First-principles data

Formula & Symmetry & Case & Theory & Oxygen-17 hyperfine interaction tensor eigenvalue closest to zero [MHz] & ¹⁷O HFC principal value Aii (second largest in magnitude) [MHz] & ¹⁷O A-tensor eigenvalue of largest magnitude [MHz] & Core correction A1c to the ¹⁷O Fermi-contact hyperfine coupling [MHz] \\
\hline
alpha-quartz SiO2 & P3221 & Sn on Si's site next to interstitial H, charge 0, spin 1/2, about C1 symmetry, nucleus: O with 1 Si at 1.60 Å and 1 Sn at 2.01 Å, 2.01 Å from the atom with the most spin & HSE & -51.6 & -52.2 & -119 & 17.6 \\
monoclinic HfO2 & P21/c & Fe on Hf's site, charge -1, spin 5/2, about C1 symmetry, nucleus: O with 3 Hf at 2.11 to 2.23 Å and 1 Fe at 2.20 Å, 2.2 Å from the atom with the most spin & HSE & -4.65 & -5.29 & -12.7 & 1.89 \\
ZnGaInO4 & No. 10 & zinc–oxygen divacancy (VZn–VO), Ga and Zn ordered in rows, charge +1, spin 1/2, on the O site with 2 Ga and 2 Zn at a mean 1.99 Å, about C1 symmetry, nucleus: O with 3 In at 2.21 to 2.22 Å, with the most spin & HSE & 71.9 & 72.3 & -292 & 105 \\